Simulation summary

Task: estimate the r2SCAN+U result for a random alloy of LaTi0.75Rh0.25O3 (space group Pnma).
Answer: avg. NN spacing (Ti–O) 2.02 Å and avg. NN spacing (Rh–O) 2.21 Å